{"formula": "Si–N bond cleavage by F⁻ in the silicon nitride cluster model Si(NHSiH3)2(NH2)-NHSiH3 in aqueous solution", "case": "3 extra explicit H2O, [etchant] = 1 M, associative pathway", "xc": "LC-ωPBE-D3(BJ)/SMD//B3LYP-D4", "remark": "this method missed its lab check; the change with temperature is unreliable; ωB97M-V's Si-N barriers are far below those from measured etch rates", "log10 of the reaction rate per bond in 1/s from the Eyring equation at 80 °C with 1 M etchant": -2.1}
{"formula": "H3O⁺-mediated Ga–Sb bond hydrolysis in GaCl2(H2O)–SbH2 (GaSb cluster model) in aqueous solution", "case": "with 3 extra water molecules treated explicitly, 1 mol L⁻¹ etchant, via hydrolysis", "xc": "ωB97M-V/C-PCM//B3LYP-D4", "remark": "this method missed its lab check; the change with temperature is unreliable; the metal has fewer neighbors than in many solids, so may react far more easily than its film; the metal may hold too few waters; ωB97M-V's barriers on metals are below measured ones", "log10 of the reaction rate per bond in 1/s from the Eyring equation at 80 °C with 1 M etchant": -4.0, "log10 of the reaction rate per bond in 1/s from the Eyring equation at 160 °C with 1 M etchant": -2.7}
{"formula": "the aqueous cleavage of the Ge-Si bond of GeH-Si at a corner of a ten-atom cage cut from silicon and capped with H, as on a (111) face, with Si elsewhere (a cluster model of SiGe) by water", "case": "3 further explicit waters, in pure water, direct path with no adduct", "xc": "LC-ωPBE-D3(BJ)/SMD//B3LYP-D4", "remark": "this method missed its lab check; the change with temperature is unreliable; ωB97M-V's barriers for Ge and SiGe are far above those from measured etch rates", "log10(k_Eyring/s⁻¹) per bond at 80 °C in pure water": -19.8, "log10(k_Eyring/s⁻¹) per bond at 160 °C in pure water": -15.2}
{"formula": "aqueous oxidation of the Si-P bond of SiH2(OH)-PH2 (a cluster model of phosphorus-doped silicon) by H2O2", "case": "3 more waters included explicitly, 1 mol dm⁻³ etchant, oxidation proceeds stepwise", "xc": "LC-ωPBE-D3(BJ)/SMD//B3LYP-D4", "remark": "this method missed its lab check; the change with temperature is unreliable; leaves out a competing branch in which the oxidant splits", "log10 of the reaction rate per bond in 1/s from the Eyring equation at 80 °C with 1 M etchant": -7.2}
{"formula": "Si–N bond-breaking reaction of Si(OH)3-NHSiH3 (a cluster representing silicon nitride) with HF and acetic acid in water", "case": "explicit solvation by 3 extra waters, 1 molar etchant in preassociated form, associative channel", "xc": "r2SCAN-D4/SMD//B3LYP-D4", "remark": "this method missed its lab check; the change with temperature is unreliable; ωB97M-V's Si-N barriers are far below those from measured etch rates", "log10(k_Eyring/s⁻¹) per bond at 80 °C with 1 mol/L pre-associated etchant": 6.8}
{"formula": "aq. HO2⁻ oxidation of GeH2(OH)-SiH3 (Ge-Si bond, cluster model for SiGe)", "case": "3 more waters included explicitly, 1 mol dm⁻³ etchant, oxidation proceeds stepwise", "xc": "r2SCAN-D4/SMD//B3LYP-D4", "remark": "this method missed its lab check; the change with temperature is unreliable; ωB97M-V's barriers for Ge and SiGe are far above those from measured etch rates", "log10 of the reaction rate per bond in 1/s from the Eyring equation at 80 °C with 1 M etchant": 8.3}
{"formula": "water attack on cluster-modeled SiO2 (Si(OH)F2-OSi(OH)3) with Si-O bond rupture in aqueous solution", "case": "model with 3 extra explicit waters, reacting associatively in pure water", "xc": "ωB97M-V/C-PCM//B3LYP-D4", "remark": "this method missed its lab check; the change with temperature is unreliable", "log10(k_Eyring/s⁻¹) per bond at 80 °C in pure water": 5.3, "log10(k_Eyring/s⁻¹) per bond at 160 °C in pure water": 4.8}
{"formula": "Ge–Ge oxidation in GeF3–GeH3 (Ge cluster model) by CH3CO3H(aq)", "case": "3 more waters included explicitly, 1 mol dm⁻³ etchant, oxidation proceeds stepwise", "xc": "LC-ωPBE-D3(BJ)/SMD//B3LYP-D4", "remark": "this method missed its lab check; the change with temperature is unreliable; B3LYP-D4 and ωB97M-V disagree, so the saddle may be misplaced; ωB97M-V's barriers for Ge and SiGe are far above those from measured etch rates", "log10 of the reaction rate per bond in 1/s from the Eyring equation at 80 °C with 1 M etchant": -5.4}
{"formula": "reaction of TaO(OH)2-NHTaO(OH)2 (a model cluster for the oxidized tantalum nitride surface) with H2O2 in water that breaks the Ta–N bond without O–O cleavage", "case": "1 M etchant, 3 more waters treated explicitly, bond from the metal to the incoming group forms first", "xc": "r2SCAN-D4/SMD//B3LYP-D4", "remark": "this method missed its lab check; the change with temperature is unreliable; rough, as its top isn't a saddle; the metal has fewer neighbors than in many solids, so may react far more easily than its film; the metal may hold too few waters; ωB97M-V's barriers on metals are below measured ones; forms with a further bridge, which can be much lower, were left out", "log10 of the reaction rate per bond in 1/s from the Eyring equation at 80 °C with 1 M etchant": 9.0}
{"formula": "water attack on cluster-modeled WO3 (WO2(OH)-OWO2OH) with W-O bond rupture in aqueous solution", "case": "hydrolyzed in pure water, 3 more waters included explicitly", "xc": "PBE0-D3(BJ)/SMD//B3LYP-D4", "remark": "this method missed its lab check; the change with temperature is unreliable; the metal has fewer neighbors than in many solids, so may react far more easily than its film; the metal may hold too few waters; ωB97M-V's barriers on metals are below measured ones; forms with a further bridge, which can be much lower, were left out", "log10(k_Eyring/s⁻¹) per bond at 80 °C in pure water": 7.6, "log10(k_Eyring/s⁻¹) per bond at 160 °C in pure water": 8.4}
{"formula": "HCl-mediated splitting of the Sn–O bond in the Sn(OH)3-OSi(OH)3 cluster model of tin silicate in aqueous media", "case": "1 M pre-complexed etchant, +3 explicit H2O, new metal-ligand bond forms first", "xc": "LC-ωPBE-D3(BJ)/SMD//B3LYP-D4", "remark": "this method missed its lab check; the change with temperature is unreliable; the metal has fewer neighbors than in many solids, so may react far more easily than its film; the metal may hold too few waters; ωB97M-V's barriers on metals are below measured ones; forms with a further bridge, which can be much lower, were left out", "log10(k_Eyring/s⁻¹) per bond at 80 °C with 1 mol/L pre-associated etchant": 5.2}
{"formula": "aqueous cleavage of the Si-O bond of Si(OSi(OH)3)(OH)2-OSi(OH)3 (a cluster model of SiO2) by HF2⁻", "case": "3 extra explicit H2O, [etchant] = 1 M, associative pathway", "xc": "r2SCAN-D4/SMD//B3LYP-D4", "remark": "this method missed its lab check; the change with temperature is unreliable", "log10 of the reaction rate per bond in 1/s from the Eyring equation at 80 °C with 1 M etchant": 6.4}
{"formula": "Si-O bond breaking by H2SO4(aq) in SiO2 modeled as a Si(OH)2F-OSiH3 cluster", "case": "explicit solvation by 3 extra waters, 1 molar etchant in preassociated form, associative channel", "xc": "r2SCAN-D4/SMD//B3LYP-D4", "remark": "this method missed its lab check; the change with temperature is unreliable", "log10(k_Eyring/s⁻¹) per bond at 80 °C with 1 mol/L pre-associated etchant": 1.2, "log10(k_Eyring/s⁻¹) per bond at 160 °C with 1 mol/L pre-associated etchant": 1.4}
{"formula": "aqueous cleavage of the Si-N bond of SiCl(OH)2-NHSiH3 (a cluster model of nitride with leftover Cl) by water (helped by H3PO4)", "case": "3 extra explicit H2O, [etchant] = 1 M, associative pathway", "xc": "PBE0-D3(BJ)/SMD//B3LYP-D4", "remark": "this method missed its lab check; the change with temperature is unreliable; ωB97M-V's Si-N barriers are far below those from measured etch rates", "log10 of the reaction rate per bond in 1/s from the Eyring equation at 80 °C with 1 M etchant": 4.4, "log10 of the reaction rate per bond in 1/s from the Eyring equation at 160 °C with 1 M etchant": 4.0}
{"formula": "oxidation by aqueous H2O2 of the Si–Si bond in silicon modeled as a Si(SiH3)2(OH)–SiH3 cluster", "case": "1 further explicit water, etchant at 1 mol/L, multistep oxidation", "xc": "PBE0-D3(BJ)/SMD//B3LYP-D4", "remark": "this method missed its lab check; the change with temperature is unreliable", "log10 of the reaction rate per bond in 1/s from the Eyring equation at 80 °C with 1 M etchant": -5.9}
{"formula": "H3O⁺-mediated Si–O bond hydrolysis in SiF3–OSi(OH)F2 (SiO2 cluster model) in aqueous solution", "case": "3 extra explicit H2O, [etchant] = 1 M, associative pathway", "xc": "LC-ωPBE-D3(BJ)/SMD//B3LYP-D4", "remark": "this method missed its lab check; the change with temperature is unreliable; probably too high, as the hydronium must stay beside the bond", "log10 of the reaction rate per bond in 1/s from the Eyring equation at 80 °C with 1 M etchant": 1.0, "log10 of the reaction rate per bond in 1/s from the Eyring equation at 160 °C with 1 M etchant": 1.2}
{"formula": "aqueous hydrolysis of the Si-N bond of Si(OSiH3)2(NH2)-NHSiH3 (SiON cluster model) assisted by H3PO4", "case": "3 extra explicit H2O, [etchant] = 1 M, associative pathway", "xc": "PBE0-D3(BJ)/SMD//B3LYP-D4", "remark": "this method missed its lab check; the change with temperature is unreliable; probably overstates the barrier, as another protonated group would leave first; ωB97M-V's Si-N barriers are far below those from measured etch rates", "log10 of the reaction rate per bond in 1/s from the Eyring equation at 80 °C with 1 M etchant": 7.4, "log10 of the reaction rate per bond in 1/s from the Eyring equation at 160 °C with 1 M etchant": 7.5}
{"formula": "the aqueous cleavage of the B-F bond of [B(OH)2F-F]⁻ by acid hydrolysis with H3O⁺", "case": "3 further explicit waters, etchant at 1 mol/L, dissociative path", "xc": "LC-ωPBE-D3(BJ)/SMD//B3LYP-D4", "remark": "this method missed its lab check; the change with temperature is unreliable", "log10 of the reaction rate per bond in 1/s from the Eyring equation at 80 °C with 1 M etchant": 2.9, "log10 of the reaction rate per bond in 1/s from the Eyring equation at 160 °C with 1 M etchant": 3.0}
{"formula": "the aqueous cleavage of the Ge-Si bond of Ge(SiH3)(OH)2-SiH3 (a cluster model of SiGe) by HF2⁻", "case": "1 further explicit water, etchant at 1 mol/L, associative path", "xc": "LC-ωPBE-D3(BJ)/SMD//B3LYP-D4", "remark": "this method missed its lab check; the change with temperature is unreliable; rough, as its top isn't a saddle; with so few waters the separated reactants lie too high, so the etchant seems too reactive; ωB97M-V's barriers for Ge and SiGe are far above those from measured etch rates", "log10 of the reaction rate per bond in 1/s from the Eyring equation at 80 °C with 1 M etchant": -10.7}
{"formula": "aqueous-phase Si-Si bond-breaking reaction of OH⁻ with the SiF-Si dimer of a nine-atom Si(100) cage saturated with hydrogen (a cluster model of silicon)", "case": "3 extra explicit H2O, [etchant] = 1 M, associative pathway", "xc": "r2SCAN-D4/SMD//B3LYP-D4", "remark": "this method missed its lab check; the change with temperature is unreliable", "log10 of the reaction rate per bond in 1/s from the Eyring equation at 80 °C with 1 M etchant": 6.4}
{"formula": "Si–Si bond scission by aqueous OH⁻ in SiH2(OH)-Si(SiH3)2GeH3 (SiGe cluster model)", "case": "3 extra explicit H2O, [etchant] = 1 M, associative pathway", "xc": "r2SCAN-D4/SMD//B3LYP-D4", "remark": "this method missed its lab check; the change with temperature is unreliable", "log10 of the reaction rate per bond in 1/s from the Eyring equation at 80 °C with 1 M etchant": 4.3}
{"formula": "Mo-O bond breaking by NH3(aq) in MoO3 modeled as a MoO2(OH)-OMoO2OH cluster", "case": "1 M etchant, 3 more waters treated explicitly, bond from the metal to the incoming group forms first", "xc": "PBE0-D3(BJ)/SMD//B3LYP-D4", "remark": "this method missed its lab check; the change with temperature is unreliable; the metal has fewer neighbors than in many solids, so may react far more easily than its film; the metal may hold too few waters; ωB97M-V's barriers on metals are below measured ones; forms with a further bridge, which can be much lower, were left out", "log10 of the reaction rate per bond in 1/s from the Eyring equation at 80 °C with 1 M etchant": 1.6}
{"formula": "Si-N bond breaking by H2O (aqueous, Si3N4 cluster model Si(NH2)2F-NHSiH3)", "case": "model with 6 extra explicit waters, reacting associatively in pure water", "xc": "PBE0-D3(BJ)/SMD//B3LYP-D4", "remark": "this method missed its lab check; the change with temperature is unreliable; ωB97M-V's Si-N barriers are far below those from measured etch rates", "log10(k_Eyring/s⁻¹) per bond at 80 °C in pure water": 4.3, "log10(k_Eyring/s⁻¹) per bond at 160 °C in pure water": 3.8}
{"formula": "aqueous-phase Ge–H bond cleavage by H2O in a GeH(GeH3)2–H cluster representing germanium", "case": "neat H₂O, direct path not via an adduct, 6 added explicit H₂O", "xc": "PBE0-D3(BJ)/SMD//B3LYP-D4", "remark": "this method missed its lab check; the change with temperature is unreliable; ωB97M-V's barriers for Ge and SiGe are far above those from measured etch rates", "log10(k_Eyring/s⁻¹) per bond at 80 °C in pure water": -16.0, "log10(k_Eyring/s⁻¹) per bond at 160 °C in pure water": -12.2}